Calculated properties

Crystal; Symmetry; System; Method; Remark; Result
VMnCo4Ga2; R-3m; R-3m order with 50% unlike pairs; DFT (PBEsol); -; volume 11.4 Å3/atom
PSe2; C2; -; HSE06+D3; -; theoretical electronic band gap 2.15 eV
UFe4Al8; I4/mmm; -; HSE06 hybrid DFT; doubtful: it includes the strain energy of another functional's geometry; formation energy per atom -0.25 eV atom⁻¹
C2CuN3; Cmcm; +1% axial strain in the [001] direction; r²SCAN+D3(BJ); doubtful; hole effective mass m_h* harmonically averaged over directions 1.071 m₀
CrMoPt6; P4/mmm; +2% (100) biaxial strain; PBEsol+DMFT; -; "largest paramagnetic-state d-shell local moment at long times 3.995 μ_B; largest instantaneous d-shell magnetic moment 4.136 μ_B"
Co3Ni3Pd2; P3m1; -; HSE06 hybrid DFT; doubtful: it includes the strain energy of another functional's geometry; formation energy per atom 0.02 eV atom⁻¹
MnCu4Al5; P4/mmm; -2.25% biaxial strain in the (100) plane, other dimensions held; DFT (PBEsol); doubtful; "average DOS within approximately ±0.2 eV of the Fermi level 0.340 states/eV per atom; E_strain 13.36 meV per atom"
Au2Fe4Pd; Cmmm; -; r2SCAN meta-GGA; -; "average DOS within approximately ±0.2 eV of the Fermi level 0.697 states/eV per atom; spin polarisation in the vicinity of the Fermi level -64.20 %; largest local spin magnetic moment μ_spin 2.932 μ_B"
Ag2Cl5FTc; I4mm; -; r²SCAN+SOC; -; average DOS within approximately ±0.2 eV of the Fermi level 0.831 states/eV per atom
Cd6S2SeTe3; P3m1; -; vdW-DF-cx; doubtful: the gap is so narrow that the bands may be crossed or inverted; theoretical electronic band gap 0.06 eV
Hf2W2C3; C2/m; -; MACE-MPA-0 (machine-learned potential); -; formation energy per atom -0.58 eV atom⁻¹
TiVS2; P-31m; -; SCAN; -; average DOS within approximately ±0.4 eV of the Fermi level 0.726 states/eV per atom
Mg2Cd2S3Se; Cmm2; -; HSE06 hybrid DFT; -; electron band mass 0.21 m₀
BaCoZnAl; R3m; -; TPSS; -; "average DOS within approximately ±0.2 eV of the Fermi level 0.791 states/eV per atom; average Fermi velocity 3.197 10⁵ m/s"
MoNb4Ta2; C2/m; pressure: 6 GPa; r2SCAN meta-GGA; -; "longest Ta–X distance (X = first-shell neighbor) 3.320 angstrom; volume change -2.881 %"
S3Se5Sn2W2; P3m1; -; rev-vdW-DF2; -; average DOS within approximately ±0.4 eV of the Fermi level 0.335 states/eV per atom
Mg2SnHg2Se5; R3m; -; DFT (PBEsol); -; formation energy per atom -0.62 eV atom⁻¹
CuHg2InS4; Cm; -3.6% (100) biaxial strain; N12; -; theoretical electronic band gap 0.00 eV
CoLi3Pt12; P4/mmm; -; MACE-MPA-0 (machine-learned potential); -; "elastic tensor component C44 104.4 GPa; Poisson's ratio from the Hill-averaged bulk and shear moduli 0.313; polycrystalline longitudinal elastic wave velocity v_l 4.120 km/s; transverse elastic wave velocity in the polycrystal 2.149 km/s; θ_D from the mean sound velocity 293.6 K"
Nb2CoAl3; R-3m; -; DFT (PBEsol); -; frequency of the lowest Γ-point optical mode (negative values denote imaginary frequencies) 101.2 cm⁻¹
GdNiSi; I41md; -; PBEsol+U; -; net magnetic moment μ 2.44 μB per atom
ZnSiO3; Ibam; -2% uniaxial strain along [001]; DFT (PBEsol); -; "E_strain 3.090 meV per atom; uniaxial stress σ (positive in tension) -3.497 GPa"
Cl4CrLi2; C2/m; -; DFT (PBEsol); -; formation energy per atom -1.46 eV atom⁻¹
CrPt2; I4/mmm; -; rSCAN; -; formation energy per atom -0.40 eV atom⁻¹